DFT results

Calculations on trigonal YInN (P3m1) (2 + 2 superlattice) with PET-OMat-S (machine-learned potential) yield a polycrystalline shear modulus in the Voigt-Reuss-Hill approximation of 45.02 GPa, an E_VRH of 114.6 GPa, a max. Γ phonon freq. (computed cell) of 407.5 cm-1, a Poisson's ratio (Voigt–Reuss–Hill average) of 0.273, a v_L (polycrystal) of 4.708 km s⁻¹ and a speed of sound (shear waves, polycrystal) of 2.633 km s⁻¹.